Calculated properties

* Rh (Fm-3m), cleavage along a (111) plane doped with Hf at Rh sites, 4.0 Hf atoms/nm² (1 per 4 primitive surface cells), charge-neutral supercell, cleaved between atomic layers 2.19 Å apart: r2SCAN+rVV10 on r2SCAN geometries (remark: not checked against measurements; r2SCAN probably overstates the clean faces' magnetism) change in unrelaxed cleavage energy per Hf atom with respect to the pristine crystal 0.14 eV, peak cohesive stress in unrelaxed cleavage, approximated by the stress at r2SCAN's peak-stress opening 36.1 GPa, relative change in peak traction compared with the pure crystal, estimated at the r2SCAN peak opening -2.5 %